First-principles data

With DFT-r2SCAN, we obtain for orthorhombic Eu3 Ga5 [#63] a density of 7.18 g/cm³, an energy above competing phases of -4 meV/atom, a cohesive energy of 3.21 eV/atom and a states at Fermi level of 0.54 per eV per atom.

Calculations on tetragonal Ir1 Ni4 [#87] with PBEsol+DMFT at 600 K with a fixed double counting yield a magnetic ions' share of the states at the poorer edge of the gap by DMFT, taken as 0 if there is no gap or a wide band sets it of 0.00 %.

Calculations on cubic Ga2 N1 Y6(1 1 0) [#225] with DFT-PBEsol yield a work function of 2.65 eV.

With DFT-r2SCAN, we obtain for Cs3MnH5 [I4/mcm] a swelling with the H, against the emptied crystal of -27.8 %, a mean binding energy of the H of 0.87 eV and an energy above rivals with all the H removed of 508 meV per atom.